PBEsol with a finer k-mesh on r2SCAN+rVV10 geometries run on short-circuited TiN(111)/Hf₀.₅Zr₀.₅O₂(001)/TiN(111) capacitor with a polar Pca2_1 film and Ti-terminated electrodes, 8 cation planes thick, ordered alloy, rock-salt TiN strained to fit the film, abrupt single-domain model, polarization counted from cubic fluorite, with La in place of all the outermost cations and 1/2 O removed for each outermost cation at its top interface, at the top electrode (remark: the same calculation in r2SCAN+rVV10 missed its lab check; sensitive to spin; includes any change in the interface's bonding) finished: Φ_n(P away from electrode) − Φ_n(P toward electrode) = 0.75 eV
LDA on r2SCAN+rVV10 geometries run on (001)-oriented polar orthorhombic Hf₀.₅Zr₀.₅O₂ film (space group Pca2_1) between two short-circuited RuAl(110) electrodes, 8 cation planes thick, ordered alloy, CsCl-type RuAl strained to fit the film, abrupt single-domain model, polarization counted from cubic fluorite, with 1/2 F added for each outermost cation at its top interface, at the bottom electrode (remark: the same calculation in r2SCAN+rVV10 missed its lab check; includes any change in the interface's bonding) finished: Φ_n(P away from electrode) − Φ_n(P toward electrode) = -0.05 eV
r2SCAN+rVV10 run on ferroelectric o-phase (Pca21) Hf₀.₅Zr₀.₅O₂ (001) layer between two grounded Mo (110) contacts, 8 cation planes thick, ordered alloy, bcc Mo strained to fit the film, abrupt single-domain model, polarization counted from cubic fluorite, with Zn in place of all the outermost cations and 1 O removed for each outermost cation at its top interface, at the top electrode (remark: this method missed its lab check; includes any change in the interface's bonding) finished: Φ_n(P away from electrode) − Φ_n(P toward electrode) = 0.72 eV, effective screening length = 0.063 angstrom
TASK on r2SCAN+rVV10 geometries run on w-AlN(0001) capacitor (Pt(111) electrodes, shorted, V = 0), 8 cation planes thick, fcc Pt strained to fit the film, abrupt single-domain model, with 1/3 N removed and 1/3 O added for each outermost cation at its top interface, at the bottom electrode (remark: the same calculation in r2SCAN+rVV10 missed its lab check; an electrode reconstructed; includes any change in the interface's bonding) finished: Φ_n(P away from electrode) − Φ_n(P toward electrode) = -0.05 eV
LDA on r2SCAN+rVV10 geometries run on ferroelectric o-phase (Pca21) Hf₀.₅Zr₀.₅O₂ (001) layer between two grounded W (111) contacts, MFM stack with abrupt interfaces, single-domain ordered-alloy FE of 8 cation layers, BCC tungsten strained to the FE lattice, P counted from nonpolar cubic fluorite (remark: the same calculation in r2SCAN+rVV10 missed its lab check; the electrode is strained by up to 6.7%; includes any change in the interface's bonding) finished: Φ_n(P away from electrode) − Φ_n(P toward electrode) = -0.88 eV
RPBE on r2SCAN+rVV10 geometries run on w-Al₀.₆₇Sc₀.₃₃N(0001) capacitor (Pt(111) electrodes, shorted, V = 0), 8 cation planes thick, ordered alloy with zigzag chains of the rarer cation, fcc Pt strained to fit the film, abrupt single-domain model, with Sc in place of all the outermost cations at its top interface, at the top electrode (remark: the same calculation in r2SCAN+rVV10 missed its lab check; includes any change in the interface's bonding) finished: Φ_n(P away from electrode) − Φ_n(P toward electrode) = -0.71 eV